Calculated properties

HSE06 on r²SCAN geometries run on 1.4×10²¹ cm⁻³ Zn-doped InAlP2 (P-4m2 host, Al-site dopant fraction 12.5%), ordered alloy, periodically repeated neutral dopants, lattice constants fixed at the undoped r2SCAN values, no SOC (remark: not checked against measurements) finished: energy of the conduction valley at 0.21 of the way from Γ to Z relative to the band edge (undoped host) = 0.136 eV, change on doping in the energy of the conduction valley at 0.21 of the way from Γ to Z relative to the band edge = -0.023 eV, energy of the conduction valley at R relative to the band edge (undoped host) = 0.327 eV, change on doping in the energy of the conduction valley at R relative to the band edge = -0.056 eV